Simulation summary

Tb2Ni2Zn (Immm) was studied in r2SCAN, where its mean Bader charge (Tb) equals 1.32 e, its mean Bader charge (Ni) equals -1.05 e and its mean Bader charge (Zn) equals -0.54 e.
tetragonal NiPt12Ga3 (P4/mmm) was studied in r2SCAN, where its mean Bader charge (Ni) equals 0.59 e, its mean Bader charge (Pt) equals -0.30 e and its mean Bader charge (Ga) equals 1.00 e.
Within r2SCAN, hexagonal Mg3PtIn3 (P63/mmc) is found to have a mean Bader charge (Mg) of 1.50 e, a mean Bader charge (Pt) of -3.43 e and a mean Bader charge (In) of -0.35 e.
Within r2SCAN, pyrochlore ytterbium titanate is found to have a mean Bader charge (Yb) of 2.17 e, a mean Bader charge (Ti) of 2.38 e and a mean Bader charge (O) of -1.30 e.
orthorhombic Sc6Co5Pt (Cmmm) was studied in r2SCAN, where its mean Bader charge (Sc) equals 1.47 e, its mean Bader charge (Co) equals -1.34 e and its mean Bader charge (Pt) equals -2.14 e.
Within r2SCAN+U, orthorhombic In2VF4 (Pbam) is found to have a mean Bader charge (In) of 0.85 e, a mean Bader charge (V) of 1.62 e and a mean Bader charge (F) of -0.83 e.
Within r2SCAN, monoclinic Zn2Ga3 (C2/m) is found to have a mean Bader charge (Zn) of 0.06 e and a mean Bader charge (Ga) of -0.04 e.
tetragonal La2MnPt3Ge4 (P-4m2) was studied in r2SCAN, where its mean Bader charge (La) equals 1.63 e, its mean Bader charge (Mn) equals 0.61 e, its mean Bader charge (Pt) equals -1.26 e and its mean Bader charge (Ge) equals -0.02 e.
Within r2SCAN, rhombohedral LaYCo17 (R3m) is found to have a mean Bader charge (La) of 1.40 e, a mean Bader charge (Y) of 1.71 e and a mean Bader charge (Co) of -0.18 e.
hexagonal Y3PdPt2Sn3 (P-62m) was studied in r2SCAN, where its mean Bader charge (Y) equals 1.75 e, its mean Bader charge (Pd) equals -1.13 e, its mean Bader charge (Pt) equals -1.87 e and its mean Bader charge (Sn) equals -0.12 e.
Within r2SCAN+rVV10, monoclinic C4H12Cl4S2Zr (Cc) is found to have a mean Bader charge (Zr) of 2.37 e, a mean Bader charge (C) of -0.14 e, a mean Bader charge (H) of 0.08 e, a mean Bader charge (S) of -0.08 e and a mean Bader charge (Cl) of -0.64 e.
orthorhombic Ba2Zn3Bi4 (Cmce) was studied in r2SCAN+rVV10, where its mean Bader charge (Ba) equals 1.22 e, its mean Bader charge (Zn) equals 0.13 e and its mean Bader charge (Bi) equals -0.71 e.